Computed values

formula, symmetry, system, functional, remark, calculated band gap [eV], expt.
hexagonal TiLi2 intermetallic, P6/mmm, -, rSCAN, -, 0.0, -
orthorhombic beryllium carbide Be2C3, Pnnm, "under uniaxial strain of +3.6% in the [010] direction, other dimensions fixed", hybrid DFT (HSE06), -, 1.7, -
FeCo3B2, Fmm2, -, HSEsol, -, 0.0, -
In2B2O4SeS, Cm, -, DFT (r2SCAN), -, 1.8, -
Pb3HgSe4, P4/mmm, -, DFT-PBEsol, -, 0.0, -
monoclinic Ba3SrZn2As2Sb2, Pm, -, hybrid DFT (HSE06), -, 1.0, -
Ba3S2Te, P-3m1, -, hybrid DFT (HSE06), -, 2.2, -
cubic strontium palladium telluride SrPdTe, F-43m, -, hybrid DFT (HSE06), -, 1.0, -
HfTiMnPd, P4mm, -, MS-PBEl, -, 0.0, -
D022 NbAl3, -, -, rev-vdW-DF2, -, 0.0, "NbAl3 (phase not stated): band gap 0 eV (metallic, no gap)"
trigonal SiSn, P3m1, -1.2% equibiaxial strain in (10-10), vdW-DF-cx, -, 0.0, -
B2 CoAl, Pm-3m, sheared by +3.6% between the [110] and [001] axes, hybrid DFT (HSE06), -, 0.0, "unstrained CoAl (Pm-3m): band gap 0 eV (metallic, no gap)"
tetragonal strontium tin nitride SrSnN2, I-42d, -, hybrid DFT (HSE06), -, 2.3, -
2H-NbSe2, -, +4.5% equibiaxial strain in (0001), HISS, -, 0.0, "unstrained NbSe2 (P63/mmc): band gap 0 eV (a metal, no gap)"
Mg2HfIn, C2/m, -, HSE12s, -, 0.0, -
orthorhombic scandium aluminum nitride Sc4AlN5, Immm, -, DFT (LDA), doubtful: the gap is so narrow that the bands may be crossed or inverted, 0.1, -